Computed values

Task: estimate the isotropic Eliashberg theory in r²SCAN result for tetragonal B2 Mo4 Si1 Tc1 (I4/mcm) (spin-orbit: if heavy).
Answer: T_c from the isotropic Eliashberg equations using r2SCAN with any SOC correction applied 15.3 K

Task: estimate the r²SCAN+U result for monoclinic Mg2 Ni1 O3 (C2/m).
Answer: crystal density 4.66 g/cm3 and energy relative to the most stable decomposition products 7 meV per atom